DFT results

[HSE06 hybrid DFT] Ac5Ge8 (Ama2): formation enthalpy = -0.76 eV atom⁻¹
[HSE06 hybrid DFT] Al2InBeSiN5 (P2_1): formation enthalpy = -1.05 eV atom⁻¹
[r²SCAN+rVV10] In2AsN (Pna2_1): formation enthalpy = -0.17 eV atom⁻¹
[HSE06 hybrid DFT] V2BaO2F8 (I-42d): formation enthalpy = -3.11 eV atom⁻¹